DFT results

MgAg<sub>2</sub>Cu (No. 225)
functional: DFT-PBEsol
energy of formation: -0.08 eV/atom

Sc<sub>3</sub>CAs (No. 63), (100) facet, 3.5-Å-thick slab
functional: DFT-PBEsol
surface energy: 1.47 J/m2

triclinic Sb2SSeTe (No. 1), neutral Te vacancy (site 1 of 3), cell size N_atoms = 30
functional: HSEsol
computed widest gap near the Fermi level: 0.595 eV
computed gap between filled and empty levels: 0.595 eV

Co<sub>5</sub>Pt<sub>2</sub> (No. 12), (100) facet, 8.0-Å-thick slab
functional: DFT-HSE06
remark: doubtful: it includes the strain energy of another functional's geometry
surface energy: 1.91 J/m2

Ba<sub>2</sub>Pd<sub>3</sub>AgSb<sub>4</sub> (No. 115), neutral interstitial H (H<sub>i</sub>), supercell size: 30 atoms
functional: DFT-r2SCAN
density of states within about 0.4 eV of the Fermi level: 0.395 states/eV per atom

MgZn<sub>3</sub>SSe<sub>3</sub> (No. 8), (010) facet, 6.0-Å-thick slab
functional: DFT-PBEsol
surface energy: 0.45 J/m2

YHfIr<sub>2</sub> (No. 123)
functional: DFT-HSE06
density of states within about 0.2 eV of the Fermi level: 0.393 states/eV per atom
mean Fermi velocity: 5.693 10⁵ m/s

Nb5CrMn4 (P4/mmm)
functional: r²SCAN+rVV10
net moment: 0.08 μB/atom

Ir4InSe8 (I-4m2), Rh substituting for Ir, 1 in 8
functional: OFR2
density of states within about 0.4 eV of the Fermi level: 0.491 states/eV per atom

Hf<sub>2</sub>TiGeO<sub>8</sub> (No. 10)
functional: mBJ
computed widest gap near the Fermi level: 3.280 eV
computed gap between filled and empty levels: 3.280 eV

Ni<sub>2</sub>AgCuIn<sub>8</sub> (No. 89), Co atom occupying a Ni lattice site (CoNi) (site 2 of 2), on 1 of 4 sublattice sites
functional: DFT-r2SCAN
lattice constant a: 6.631 Å
lattice constant c: 5.350 Å
mean distance from the doped site to its 10 nearest neighbours: 2.703 Å
change in volume per atom: -0.101 %

NbSe<sub>2</sub>Br<sub>2</sub> (No. 12), 2D slab, 1 ML
functional: HISS+SOC
electron affinity: 3.73 eV